Simulation summary

PBEsol on HSE06 geometries gives chlorine at the oxygen position neighboring interstitial hydrogen in m-zirconium(IV) oxide (charge -1, spin 1/2, on the O site with 3 Zr at a mean 2.09 Å, about C1 symmetry, nucleus: Zr with 6 O at 2.04 to 2.38 Å, 1 H at 2.11 Å and 1 Cl at 2.73 Å, 3.56 Å from the atom with the most spin) (remark: hardly checked against measurements for such a metal; the orbital term is left out, and may be large; the isotropic part lacks core polarization) a ⁹¹Zr anisotropic hyperfine coupling constant b (A∥ = a + 2b) of 1.17 MHz.